[HSE06 on r2SCAN geometries] non-crystalline Ga-Zn oxide of metal composition Ga:Zn = 2:1, O atom (bonded to 1 Ga and 2 Zn; 2.58 Å from the defect) at an O vacancy holding two H (charge 0; as two H on metals; the missing O was bonded to 3 Ga; nearest metals Ga at 1.8 Å, Ga at 2.1 Å, Ga at 2.2 Å, Zn at 3.4 Å and Ga at 3.5 Å) (remark: such values missed their lab check; a learned potential made the glass): ¹⁷O quadrupolar coupling constant C_Q = 5.60 MHz
[r2SCAN with semicore states] amorphous Ga-Zn oxide (Ga:Zn = 5:1), O atom (bonded to 3 Ga at 1.84 to 1.89 Å), defect-free, quenched sample 5 (remark: such values missed their lab check; a learned potential made the glass): ¹⁷O quadrupolar coupling constant C_Q = 4.86 MHz
[HSE06 on r2SCAN geometries] low-density amorphous InGaZnO4 (4.75 g/cm³), O atom (bonded to 2 Ga and 1 Zn; 2.88 Å from the defect) at an O vacancy with one H 4.3 Å away (charge +1; as H on metal; the missing O was bonded to 2 In and 1 Ga; the metals nearest to the vacant site are Ga at 1.9 Å, In at 2.4 Å, In at 2.9 Å, Zn at 3.3 Å and Zn at 4.0 Å) (remark: such values missed their lab check; a learned potential made the glass): ¹⁷O quadrupolar coupling constant C_Q = 4.72 MHz
[DFT-r2SCAN] amorphous In-Ga-Zn oxide (In:Ga:Zn = 2:1:2), O atom (bonded to 1 In and 2 Ga; to 2 In and 2 Ga without the defect; 3.16 Å from the defect) at an O vacancy (charge +2; the missing O was bonded to 1 In, 1 Ga and 1 Zn; nearest metals Ga at 1.9 Å, Zn at 2.0 Å, In at 2.6 Å, Ga at 3.3 Å and Ga at 3.3 Å) (remark: such values missed their lab check; a learned potential made the glass; includes a lasting rearrangement of the glass): ¹⁷O quadrupolar coupling constant C_Q = 5.24 MHz, EFG tensor asymmetry = 0.51
[LAK on r2SCAN geometries] amorphous In-Zn oxide (In:Zn = 1:3), O atom (bonded to 1 In and 3 Zn; 3.17 Å from the defect) at interstitial H (charge -1; as a hydroxyl; nearest metals Zn at 2.3 Å, Zn at 2.4 Å, Zn at 2.5 Å, Zn at 2.5 Å and Zn at 2.5 Å) (remark: such values missed their lab check; a learned potential made the glass; it may ionize in a larger cell; metals trap two of the electrons, and in HSE06 such forms are almost never as stable as charge +1): ¹⁷O quadrupolar coupling constant C_Q = 3.12 MHz
[HSE06 on r2SCAN geometries] a-In–Ga–Zn–O with cation ratio In:Ga:Zn = 1:4:1, O atom (bonded to 1 In and 2 Ga; 2.92 Å from the defect) at an O vacancy holding one H (charge +1; as H on metal; the missing O was bonded to 1 In, 1 Ga and 1 Zn; nearest metals Ga at 1.9 Å, In at 2.2 Å, Zn at 2.2 Å, Ga at 3.4 Å and Ga at 3.6 Å) (remark: such values missed their lab check; a learned potential made the glass): ¹⁷O quadrupolar coupling constant C_Q = 5.98 MHz
[LAK on r2SCAN geometries] a-In–Ga–Zn–O with cation ratio In:Ga:Zn = 2:3:1, O atom (bonded to 1 In, 2 Ga and 1 Zn; 3.79 Å from the defect) at interstitial H (charge -1; as H on metal; nearest metals In at 1.7 Å, In at 3.0 Å, Ga at 3.1 Å, Ga at 3.3 Å and Ga at 3.6 Å) (remark: such values missed their lab check; a learned potential made the glass; usually not the lowest form at this charge): ¹⁷O quadrupolar coupling constant C_Q = 2.84 MHz
[LAK on r2SCAN geometries] non-crystalline In-Ga oxide of metal composition In:Ga = 2:1, O atom (bonded to 4 In; 3.95 Å from the defect) at an O vacancy (charge +2; the missing O was bonded to 4 In; nearest metals In at 2.3 Å, In at 2.3 Å, In at 2.5 Å, In at 2.7 Å and Ga at 3.8 Å) (remark: such values missed their lab check; a learned potential made the glass): ¹⁷O quadrupolar coupling constant C_Q = -2.33 MHz
[LAK on r2SCAN geometries] amorphous In-Ga-Zn oxide (In:Ga:Zn = 3:1:1), O atom (bonded to 2 In and 1 Ga; 3.47 Å from the defect) at interstitial H (charge +1; as a hydroxyl; nearest metals In at 2.3 Å, In at 2.6 Å, In at 2.7 Å, In at 2.9 Å and In at 3.3 Å) (remark: such values missed their lab check; a learned potential made the glass; includes a lasting rearrangement of the glass): ¹⁷O quadrupolar coupling constant C_Q = 4.46 MHz
[DFT-r2SCAN] amorphous Ga-Zn oxide (Ga:Zn = 1:1), O atom (bonded to 3 Ga; 3.52 Å from the defect) at interstitial H (charge -1; as a hydroxyl; nearest metals Ga at 2.4 Å, Zn at 2.5 Å, Zn at 2.5 Å, Ga at 2.8 Å and Ga at 3.0 Å) (remark: such values missed their lab check; a learned potential made the glass; metals trap two of the electrons): ¹⁷O quadrupolar coupling constant C_Q = 5.99 MHz, EFG tensor asymmetry = 0.26
[HSE06 on r2SCAN geometries] amorphous In-Ga oxide (In:Ga = 1:5), O atom (bonded to 1 In and 2 Ga; to 1 In and 3 Ga without the defect; 2.95 Å from the defect) at interstitial H (charge -1; as a hydroxyl; nearest metals Ga at 2.2 Å, Ga at 2.3 Å, In at 2.7 Å, Ga at 3.3 Å and Ga at 3.6 Å) (remark: such values missed their lab check; a learned potential made the glass; the structure isn't a minimum in HSE06; it may ionize in a larger cell; metals trap two of the electrons, and in HSE06 such forms are almost never as stable as charge +1): ¹⁷O quadrupolar coupling constant C_Q = 5.43 MHz
[HSE06 on r2SCAN geometries] non-crystalline In-Ga oxide of metal composition In:Ga = 1:2, O atom (bonded to 1 In and 2 Ga; to 2 In and 2 Ga without the defect; 3.79 Å from the defect) at an O vacancy holding one H (charge -1; as H on metal; the missing O was bonded to 3 Ga; nearest metals Ga at 2.0 Å, Ga at 2.0 Å, Ga at 2.6 Å, In at 3.2 Å and Ga at 3.3 Å) (remark: such values missed their lab check; a learned potential made the glass; metals trap two of the electrons, and in HSE06 such forms are almost never as stable as charge +1): ¹⁷O quadrupolar coupling constant C_Q = 5.05 MHz
[LAK on r2SCAN geometries] non-crystalline Ga-Zn oxide of metal composition Ga:Zn = 1:5, O atom (bonded to 1 Ga and 3 Zn; 2.83 Å from the defect) at an O vacancy holding two H (charge 0; as two H on metals; the missing O was bonded to 1 Ga and 3 Zn; nearest metals Ga at 1.6 Å, Zn at 2.1 Å, Zn at 2.2 Å, Zn at 3.0 Å and Zn at 3.5 Å) (remark: such values missed their lab check; a learned potential made the glass; includes a lasting rearrangement of the glass): ¹⁷O quadrupolar coupling constant C_Q = 3.06 MHz
[HSE06 on r2SCAN geometries] amorphous In-Ga-Zn oxide (In:Ga:Zn = 1:3:2), O atom (bonded to 2 In and 2 Zn; 3.82 Å from the defect) at interstitial H (charge +1; as a hydroxyl; nearest metals Ga at 2.4 Å, Ga at 2.5 Å, Ga at 2.5 Å, Zn at 2.6 Å and In at 3.1 Å) (remark: such values missed their lab check; a learned potential made the glass): ¹⁷O quadrupolar coupling constant C_Q = -2.25 MHz
[LAK on r2SCAN geometries] a-In–Ga–Zn–O with cation ratio In:Ga:Zn = 1:3:6, O atom (bonded to 1 In, 1 Ga and 1 Zn; 2.32 Å from the defect) at interstitial H (charge -1; as H on metal; nearest metals Zn at 1.7 Å, Zn at 1.7 Å, Ga at 2.9 Å, Zn at 3.1 Å and Ga at 3.4 Å) (remark: such values missed their lab check; a learned potential made the glass; usually not the lowest form at this charge): ¹⁷O quadrupolar coupling constant C_Q = 5.36 MHz